Calculated properties

* MgCdPd₃Si (#160), -0.8% uniaxial strain along [1-100]: vdW-DF3-opt2 calculated energy band gap 0.00 eV
* Ta₃AgAu₂ (#12): HSE06 calculated energy band gap 0.00 eV
* Na2HfSeO6 (R-3): MACE-MPA-0 (machine-learned potential) lowest optical phonon frequency at Γ (imaginary shown as negative) 54.35 1/cm
* CuPt₂Si (#12): PBEsol ⟨d_NN⟩ (Cu site, 2-fold coordination) 2.445 Å
* GaB₃Sb₃As (#25): r2SCAN average electron effective mass 0.27 m0
* HfPtAg2 (I4/mmm): MACE-MPA-0 (machine-learned potential) G_H 51.86 GPa, Hill Young's modulus E_H 139.8 GPa, elastic stiffness c11 217.1 GPa, elastic stiffness c12 167.7 GPa, elastic stiffness c13 108.3 GPa, elastic stiffness c33 197.0 GPa
* CsLaTe2 (R3m), +2.4% uniaxial strain along [11-20], other dimensions held: HSE06 mean nearest-neighbour distance 3.407 Å, min. Cs–1NN distance 3.852 Å, maximum first-shell Cs–neighbour separation r_max 3.966 Å
* MnGa₂Se₄ (manganese gallium selenide) (#82): PBEsol+DMFT largest paramagnetic-state d-shell local moment at long times 4.810 μ_B, maximum equal-time d-shell moment 4.830 μ_B
* WOBr2I2 (C2/m): HSE06 (remark: doubtful: it includes the strain energy of another functional's geometry) formation enthalpy -0.77 eV atom⁻¹
* Zn₃S₂Se (#156): PBEsol V/N 20.3 Å^3/atom
* BaAl₂Se₂Te₂ (#66), +1% uniaxial strain along [100]: r2SCAN energy difference ΔE with respect to the unstrained lattice 0.653 meV atom⁻¹, uniaxial stress (+ tensile, − compressive) 0.638 GPa
* Mn₂SnS₄ (#65): PBEsol calculated energy band gap 0.00 eV
* Sc4As3S (Cmmm), -2% biaxial strain in the (001) plane: HSE06 DOS near E_F (about ±0.2 eV) 0.199 states/eV per atom, energy difference ΔE with respect to the unstrained lattice 10.41 meV atom⁻¹, mean in-plane normal stress in the tension-positive convention -4.354 GPa
* KRbH₂I₄ (#97): PBEsol formation enthalpy -0.92 eV atom⁻¹
* brookite titanium dioxide (#61), +1.6% uniaxial strain along [001], other dimensions held: PBEsol static k value 71.2 [experiment: unstrained TiO2 (brookite, Pbca): static permittivity 80 (natural mineral sample)]
* NaAgGa2S2Te2 (C2): HSE06 average electron effective mass 0.18 m0